Computed values

Compound, Case, Method, Remark, Result
"gallium zinc oxide (amorphous, 1 Ga per 1 Zn)", "O atom (neighbours Ga at 1.86 Å (which has 4 O), Ga at 1.93 Å (4 O), Ga at 1.97 Å (4 O); 1.86 Å from the defect) at an O vacancy (charge +2; the missing O was bonded to 2 Ga and 1 Zn; nearest metals Ga at 2.0 Å, Ga at 2.4 Å, Zn at 2.7 Å, Ga at 3.5 Å and Ga at 3.7 Å), 1 eV broadening, energy scale calibrated to ZnO's measured peak", LAK with a full core hole on r²SCAN geometries, not checked against measurements; a learned potential made the glass, peak cross-section of the O K-edge absorption (1st of 3 peaks) 1.12 Mb; peak cross-section of the O K-edge absorption (2nd of 3 peaks) 1.02 Mb; peak cross-section of the O K-edge absorption (3rd of 3 peaks) 0.44 Mb
a-InGaZnO4 (cooling rate 3 K/ps), "O atom (of a hydroxyl; neighbours Ga at 2.04 Å (which has 5 O), Zn at 2.16 Å (5 O), In at 2.18 Å (6 O); H at 1.001 Å; 1.0 Å from the defect) at interstitial H (charge +1; as a hydroxyl; nearest metals Zn at 2.3 Å, Ga at 2.4 Å, Zn at 2.4 Å, In at 2.6 Å and Zn at 2.7 Å), 1 eV broadening, energy scale calibrated to ZnO's measured peak", LAK with a full core hole on r²SCAN geometries, not checked against measurements; a learned potential made the glass, peak cross-section of the O K-edge absorption (the only peak) 1.23 Mb
"indium gallium oxide (amorphous, 2 In per 1 Ga)", "O atom (neighbours In at 2.05 Å (which has 5 O), In at 2.13 Å (6 O), In at 2.17 Å (6 O)), defect-free, quenched sample 6, 1 eV broadening, energy scale calibrated to ZnO's measured peak", r²SCAN with a full core hole, not checked against measurements; a learned potential made the glass, peak cross-section of the O K-edge absorption (1st of 2 peaks) 1.03 Mb; peak cross-section of the O K-edge absorption (2nd of 2 peaks) 0.87 Mb
amorphous Ga-Zn oxide (Ga:Zn = 5:1), "O atom (neighbours Ga at 1.84 Å (which has 4 O), Ga at 1.95 Å (4 O), Ga at 2.09 Å (4 O); 1.99 Å from the defect) at an O vacancy (charge +2; the missing O was bonded to 3 Ga; nearest metals Ga at 1.7 Å, Ga at 2.4 Å, Ga at 2.7 Å, Ga at 2.9 Å and Ga at 3.2 Å), 1 eV broadening, energy scale calibrated to ZnO's measured peak", r²SCAN with half a core hole, not checked against measurements; a learned potential made the glass, peak cross-section of the O K-edge absorption (1st of 3 peaks) 1.34 Mb; peak cross-section of the O K-edge absorption (2nd of 3 peaks) 0.87 Mb; peak cross-section of the O K-edge absorption (3rd of 3 peaks) 0.82 Mb
amorphous InGaZnO_x (In/Ga/Zn molar ratio 2/1/3), "O atom (neighbours Zn at 2.00 Å (which has 4 O), In at 2.09 Å (5 O), In at 2.10 Å (5 O), Zn at 2.14 Å (5 O)), defect-free, quenched sample 7, 1 eV broadening, energy scale calibrated to ZnO's measured peak", r²SCAN with a full core hole, not checked against measurements; a learned potential made the glass, peak cross-section of the O K-edge absorption (1st of 3 peaks) 0.87 Mb; peak cross-section of the O K-edge absorption (2nd of 3 peaks) 0.85 Mb; peak cross-section of the O K-edge absorption (3rd of 3 peaks) 0.55 Mb
amorphous In-Ga-Zn oxide (In:Ga:Zn = 1:4:1), "O atom (neighbours Ga at 1.84 Å (which has 4 O), Zn at 1.99 Å (4 O), In at 2.11 Å (6 O); 2.58 Å from the defect) at an O vacancy (charge 0; the missing O was bonded to 2 Ga and 1 Zn; nearest metals Ga at 1.5 Å, Ga at 1.6 Å, Zn at 2.2 Å, Zn at 3.6 Å and Zn at 3.6 Å), 1 eV broadening, energy scale calibrated to ZnO's measured peak", LAK with a full core hole on r²SCAN geometries, not checked against measurements; a learned potential made the glass, peak cross-section of the O K-edge absorption (1st of 4 peaks) 1.08 Mb; peak cross-section of the O K-edge absorption (2nd of 4 peaks) 0.87 Mb; peak cross-section of the O K-edge absorption (3rd of 4 peaks) 0.54 Mb; peak cross-section of the O K-edge absorption (4th of 4 peaks) 0.41 Mb
"indium zinc oxide (amorphous, 5 In per 1 Zn)", "O atom (neighbours In at 2.06 Å (which has 5 O), In at 2.10 Å (5 O), In at 2.15 Å (6 O)), defect-free, quenched sample 3, 1 eV broadening, energy scale calibrated to ZnO's measured peak", LAK with a full core hole on r²SCAN geometries, not checked against measurements; a learned potential made the glass, peak cross-section of the O K-edge absorption (1st of 3 peaks) 0.80 Mb; peak cross-section of the O K-edge absorption (2nd of 3 peaks) 0.74 Mb; peak cross-section of the O K-edge absorption (3rd of 3 peaks) 0.67 Mb
amorphous InGaZnO_x (In/Ga/Zn molar ratio 2/3/1), "O atom (of a hydroxyl; neighbours Ga at 1.90 Å (which has 5 O), In at 2.09 Å (6 O); H at 0.983 Å; 0.98 Å from the defect) at interstitial H (charge +1; as a hydroxyl; nearest metals Ga at 2.5 Å, Ga at 2.6 Å, Ga at 2.6 Å, Zn at 2.7 Å and In at 2.8 Å), 1 eV broadening, energy scale calibrated to ZnO's measured peak", LAK with a full core hole on r²SCAN geometries, not checked against measurements; a learned potential made the glass, peak cross-section of the O K-edge absorption (1st of 2 peaks) 0.79 Mb; peak cross-section of the O K-edge absorption (2nd of 2 peaks) 1.21 Mb
"gallium zinc oxide (amorphous, 1 Ga per 2 Zn)", "O atom (of a hydroxyl; neighbours Zn at 2.01 Å (which has 4 O), Zn at 2.04 Å (4 O), Zn at 2.05 Å (4 O); H at 0.969 Å; 0.97 Å from the defect) at interstitial H (charge +1; as a hydroxyl; nearest metals Zn at 2.4 Å, Zn at 2.5 Å, Zn at 2.6 Å, Zn at 3.2 Å and Zn at 3.2 Å), 1 eV broadening, energy scale calibrated to ZnO's measured peak", r²SCAN with half a core hole, not checked against measurements; a learned potential made the glass, peak cross-section of the O K-edge absorption (1st of 3 peaks) 1.43 Mb; peak cross-section of the O K-edge absorption (2nd of 3 peaks) 0.84 Mb; peak cross-section of the O K-edge absorption (3rd of 3 peaks) 0.68 Mb
"gallium zinc oxide (amorphous, 2 Ga per 1 Zn)", "O atom (neighbours Ga at 1.85 Å (which has 4 O), Ga at 1.86 Å (4 O), Ga at 1.98 Å (4 O)), defect-free, quenched sample 7, 1 eV broadening, energy scale calibrated to ZnO's measured peak", r²SCAN with half a core hole, not checked against measurements; a learned potential made the glass, peak cross-section of the O K-edge absorption (1st of 2 peaks) 1.05 Mb; peak cross-section of the O K-edge absorption (2nd of 2 peaks) 1.24 Mb
amorphous InGaZnO_x (In/Ga/Zn molar ratio 3/2/1), "O atom (neighbours Ga at 1.84 Å (which has 4 O), Ga at 2.00 Å (5 O), Zn at 2.05 Å (4 O), Zn at 2.18 Å (5 O)), defect-free, quenched sample 7, 1 eV broadening, energy scale calibrated to ZnO's measured peak", r²SCAN with a full core hole, not checked against measurements; a learned potential made the glass, peak cross-section of the O K-edge absorption (1st of 2 peaks) 1.25 Mb; peak cross-section of the O K-edge absorption (2nd of 2 peaks) 0.94 Mb
"indium gallium oxide (amorphous, 1 In per 5 Ga)", "O atom (neighbours Ga at 1.89 Å (which has 5 O), Ga at 1.95 Å (6 O), Ga at 2.02 Å (5 O)), defect-free, quenched sample 8, 1 eV broadening, energy scale calibrated to ZnO's measured peak", LAK with a full core hole on r²SCAN geometries, not checked against measurements; a learned potential made the glass, peak cross-section of the O K-edge absorption (1st of 4 peaks) 1.04 Mb; peak cross-section of the O K-edge absorption (2nd of 4 peaks) 0.75 Mb; peak cross-section of the O K-edge absorption (3rd of 4 peaks) 0.64 Mb; peak cross-section of the O K-edge absorption (4th of 4 peaks) 0.48 Mb
"indium gallium oxide (amorphous, 1 In per 2 Ga)", "O atom (neighbours Ga at 1.81 Å (which has 4 O), In at 2.05 Å (5 O), In at 2.22 Å (7 O)), defect-free, quenched sample 6, 1 eV broadening, energy scale calibrated to ZnO's measured peak", r²SCAN with a full core hole, not checked against measurements; a learned potential made the glass, peak cross-section of the O K-edge absorption (1st of 4 peaks) 0.98 Mb; peak cross-section of the O K-edge absorption (2nd of 4 peaks) 0.66 Mb; peak cross-section of the O K-edge absorption (3rd of 4 peaks) 0.83 Mb; peak cross-section of the O K-edge absorption (4th of 4 peaks) 0.37 Mb
amorphous InGaZnO_x (In/Ga/Zn molar ratio 2/1/1), "O atom (of a hydroxyl; neighbours Zn at 2.08 Å (which has 4 O), In at 2.17 Å (6 O), Zn at 2.21 Å (6 O); H at 0.972 Å; 0.97 Å from the defect) at interstitial H (charge +1; as a hydroxyl; nearest metals Zn at 2.5 Å, In at 2.6 Å, Zn at 2.7 Å, Ga at 2.9 Å and Zn at 2.9 Å), 1 eV broadening, energy scale calibrated to ZnO's measured peak", r²SCAN with a full core hole, not checked against measurements; a learned potential made the glass; includes a lasting rearrangement of the glass, peak cross-section of the O K-edge absorption (the only peak) 1.49 Mb